Simulation summary

We ran rev-vdW-DF2//r2SCAN+rVV10 on CF$_2$ adsorbed on amorphous SiO$_2$ with 2.1 OSiMe3 and 2.1 OH per nm² (coverage 0.69 per nm², intact) (remark: not checked against measurements; one small patch, and a learned potential made the glass; the surface is metastable, as it has a lower form; at best metastable, as a reacted form is lower in r2SCAN+rVV10) and found that its energy of adsorption, negative when adsorption is favorable is -0.25 eV.
We ran RPBE-D3//r2SCAN+rVV10 on trisilylamine adsorbed on Si(100)-(2×1), with one OH and one H on each dimer, and every OH on the same side of the row (coverage 0.85 per nm², intact) (remark: not checked against measurements) and found that its energy of adsorption, negative when adsorption is favorable is -0.50 eV.